Calculated properties

| Compound | Symmetry | Method | Valence-band separation E$_{v1}$ − E$_{v2}$ [eV] |
|---|---|---|---|
| double perovskite Cs$_2$BiCuCl$_6$ | - | r2SCAN+rVV10 | 0.26 |
| LaInO$_3$ | #167 | r2SCAN | 0.00 |
| K2AuSbCl6 | P1 | r2SCAN+rVV10 | 0.68 |
| AgBiP$_2$Se$_6$ | #148 | r2SCAN+rVV10 | 0.07 |
| Hg3CdF8 | Pm-3m | r2SCAN | 0.00 |
| BaZnGeO$_4$ | #173 | r2SCAN | 0.00 |
| BaNd2S4 | Pnma | r2SCAN+rVV10 | 0.00 |
| Dion–Jacobson RbBiNb$_2$O$_7$ | - | r2SCAN | 0.04 |
| Li3AsO4 | Pmn21 | r2SCAN | 0.05 |
| La$_2$AsH$_3$ | #12 | r2SCAN | 0.08 |
| C$_{20}$H$_{16}$ | #2 | r2SCAN+rVV10 | 0.08 |
| Na$_4$BiIn$_3$S$_8$ | #166 | r2SCAN | 0.70 |
| KLiBeCl$_4$ | #11 | r2SCAN | 0.44 |
| TaHPo2 | R3m | r2SCAN+rVV10 | 0.00 |
| RbNaCaCl$_4$ | #74 | r2SCAN+rVV10 | 0.00 |
| Li$_3$Dy$_2$ErS$_6$ | #12 | r2SCAN | 0.06 |
| C$_8$H$_6$N$_4$O$_2$ | #14 | r2SCAN+rVV10 | 0.00 |
| NaZnAsO$_4$ | #173 | r2SCAN | 0.00 |
| FrRb4Au5 | P4/mmm | r2SCAN | 0.52 |
| SrAt$_2$·2H$_2$O | #15 | r2SCAN | 0.39 |
| Sn(BF$_4$)F | #9 | r2SCAN+rVV10 | 1.16 |
| PbH$_2$F$_6$ | #15 | r2SCAN+rVV10 | 0.00 |
| TmAgSe$_2$ | #19 | r2SCAN | 0.28 |
| BaBe$_2$H$_6$ | #15 | r2SCAN | 0.24 |
| AuCN | P6mm | r2SCAN+rVV10 | 1.78 |
| bradleyite (Na$_3$Mg(CO$_3$)(PO$_4$)) | - | r2SCAN | 0.00 |
| apatite-type Ba$_5$(PO$_4$)$_3$F | - | r2SCAN | 0.00 |
| Fr2Cd2S3 | C2/m | r2SCAN+rVV10 | 0.29 |
| ordered Rb$_{0.5}$K$_{0.5}$InBr$_2$ | P2/m, #10 | r2SCAN+rVV10 | 0.22 |
| FrCu2Cl3 | Cmcm | r2SCAN+rVV10 | 0.13 |
| BaNdNpO$_6$ | #163 | r2SCAN | 0.06 |
| C13H17BrCl2N2OPtS | P-1 | r2SCAN+rVV10 | 0.07 |